Computed values

InGaZnO₄ in the amorphous phase, O atom (neighbours Ga at 1.92 Å (which has 4 O), In at 2.12 Å (5 O), Zn at 2.19 Å (4 O), In at 2.29 Å (4 O); 2.54 Å from the defect) at an O vacancy holding one H (charge -1; as H on metal; the missing O was bonded to 3 In and 1 Zn; nearest metals In at 1.7 Å, Zn at 1.7 Å, In at 2.1 Å, In at 2.5 Å and Ga at 3.6 Å) | r²SCAN ΔSCF (remark: not checked against measurements; a learned potential made the glass; it may ionize in a larger cell; metals trap two of the electrons, and in HSE06 such forms are almost never as stable as charge +1; without the cell's charged background, about 0.2 eV higher per unit of positive charge) | core-electron binding energy shift ΔCEBE of O 1s from the O mean in the defect-free film 0.20 eV
hydroxylated (001) face of anatase-phase TiO₂ bearing 4.7 terminal OH groups per square nanometer, O atom (in C3H8O2Ti; bonded to H and Ti; accepting an H bond from O, donating an H bond to O) of the adsorbed product of the step (O)2Ti(OiPr)2* + H2O → (O)2Ti(OH)(OiPr)* + iPrOH (earlier: Ti(OiPr)4 binds at O-H and loses OiPr as iPrOH, then the grafted group loses OiPr as iPrOH to another O-H), coverage = 0.78/nm2 | PBEsol ΔSCF on r²SCAN+rVV10 geometries (remark: not checked against measurements; the real surface's full reconstruction is left out; the product may have lower forms) | EB(O 1s) − EB(O 1s of O bonded to 2 H in gas-phase H₂O) -3.36 eV
a-HfO₂ on a-InGaZnO₄, O atom (bonded to 3 Hf at 2.10 to 2.14 Å; 5.7 Å into the amorphous HfO2 from the interface) in a stack | PBEsol ΔSCF on HSE06 geometries (remark: atoms' shifts narrowly missed their lab check; one small model of the interface) | O 1s chemical shift from the average binding energy in the bulk-like region of the amorphous HfO₂ -0.02 eV | O 1s binding-energy shift in the initial-state approximation, referenced to the mean line inside the amorphous HfO₂ layer 0.02 eV | core-hole screening contribution to the O 1s shift with respect to the average line in the interior of the amorphous HfO₂ -0.04 eV
HfO₂/SiO₂ gate stack on Si(001), O atom (bonded to 2 Si at 1.65 to 1.66 Å with an angle of 142°; 5.8 Å from the defect's centre; 0.1 Å into the Si from the Si/SiO2 interface at the channel's upper face) at interstitial H (charge 0; spin moment 1 μB; 1.4 Å into the amorphous SiO2 from the Si/SiO2 interface at the channel's upper face) in a stack | r²SCAN ΔSCF on HSE06 geometries (remark: atoms' shifts narrowly missed their lab check; one small model of the interface; the mean of any spin-split line; includes this model's interface dipole) | shift in the oxygen 1s binding energy from its average in the interior of the amorphous SiO₂ on the channel's upper face in the structure without the defect -1.00 eV
SiO₂-on-silicon system with (001) substrate orientation, O atom (bonded to 2 Si at 1.60 to 1.73 Å with an angle of 137°; 3.7 Å from the defect's centre; 0.2 Å into the amorphous SiO2 from the interface) at a regular Si-Si bond with added H (charge -1; 0.3 Å into the amorphous SiO2 from the interface) in a stack | HSE06 ΔSCF (remark: atoms' shifts narrowly missed their lab check; one small model of the interface; the passivant doesn't stay bonded at the defect) | O 1s core-electron binding energy shift (ΔCEBE), zeroed at the interior average of the amorphous SiO₂ film without the defect -2.30 eV
TiN(111), with a full layer of NH in the places of the next N, O atom (bonded to C, and to Ti of the surface; accepting an H bond from O) of intact adsorbed hexafluoroacetylacetone (enol), coverage 1.08 per nm² | RPBE ΔSCF on r²SCAN+rVV10 geometries (remark: not checked against measurements; an idealized termination; a bond of the surface opens) | core-level O 1s binding-energy shift (relative to O bonded to C in gaseous Hhfac, after adding the adsorbate-free surface's work function) -4.80 eV
amorphous In-Ga-O with In:Ga = 2:1, O atom (neighbours Ga at 1.88 Å (which has 5 O), Ga at 1.98 Å (6 O), In at 2.18 Å (5 O), In at 2.50 Å (4 O); 2.75 Å from the defect) at an O vacancy (charge 0; the missing O was bonded to 4 In; nearest metals In at 1.6 Å, In at 2.2 Å, In at 2.2 Å, In at 2.6 Å and In at 3.6 Å) | r²SCAN ΔSCF (remark: not checked against measurements; a learned potential made the glass) | core-electron binding energy shift ΔCEBE of O 1s from the O mean in the defect-free film -0.05 eV
amorphous In-Zn-O with In:Zn = 5:1, O atom (neighbours In at 2.10 Å (which has 5 O), In at 2.17 Å (6 O), In at 2.24 Å (6 O), In at 2.26 Å (6 O)), sample 4, generated by quenching, no defect introduced | HSE06 ΔSCF on r²SCAN geometries (remark: not checked against measurements; a learned potential made the glass) | core-electron binding energy shift ΔCEBE of O 1s from the O mean in the defect-free film 0.02 eV
amorphous In-Ga-Zn oxide (In:Ga:Zn = 2:1:3), O atom (of a hydroxyl; neighbours Zn at 2.05 Å (which has 4 O), In at 2.20 Å (6 O), In at 2.50 Å (6 O); H at 0.970 Å; 0.97 Å from the defect) at interstitial H (charge +1; as a hydroxyl; nearest metals Zn at 2.4 Å, In at 2.5 Å, Zn at 2.7 Å, In at 2.7 Å and Ga at 3.0 Å) | r²SCAN ΔSCF (remark: a learned potential made the glass; includes a lasting rearrangement of the glass; without the cell's charged background, about 0.2 eV higher per unit of positive charge) | core-electron binding energy shift ΔCEBE of O 1s from the O mean in the defect-free film 1.49 eV
Ga₂O₃ in the amorphous phase, O atom (of a hydroxyl; neighbours Ga at 1.85 Å (which has 5 O), Ga at 2.01 Å (6 O); H at 1.003 Å; 1.0 Å from the defect) at interstitial H (charge -1; as a hydroxyl; nearest metals Ga at 2.4 Å, Ga at 2.5 Å, Ga at 2.7 Å, Ga at 3.3 Å and Ga at 3.3 Å) | HSE06 ΔSCF on r²SCAN geometries (remark: a learned potential made the glass; metals trap two of the electrons; includes a lasting rearrangement of the glass; without the cell's charged background, about 0.2 eV higher per unit of positive charge) | core-electron binding energy shift ΔCEBE of O 1s from the O mean in the defect-free film 0.38 eV
a-Ta₂O₅ between two TiN(001) contacts (5.2 extra O/nm²), O atom (bonded to 2 Ta at 1.87 to 1.92 Å with an angle of 157°; 3.4 Å from the defect's centre; 5.2 Å into the amorphous Ta2O5 from the electrode's outer plane) at N on O's site (2.0 Å into the amorphous Ta2O5 from the electrode's outer plane) in a stack | LAK ΔSCF on r²SCAN geometries (remark: atoms' shifts narrowly missed their lab check; one small model of the interface) | EB(O 1s, with defect) − EB(O 1s, same atom without defect) -0.27 eV
amorphous Ga-Zn-O with Ga:Zn = 1:5, O atom (neighbours Ga at 1.90 Å (which has 4 O), Zn at 1.96 Å (4 O), Zn at 1.98 Å (4 O), Zn at 2.36 Å (5 O)), sample 4, generated by quenching, no defect introduced | LAK ΔSCF on r²SCAN geometries (remark: not checked against measurements; a learned potential made the glass) | core-electron binding energy shift ΔCEBE of O 1s from the O mean in the defect-free film 0.38 eV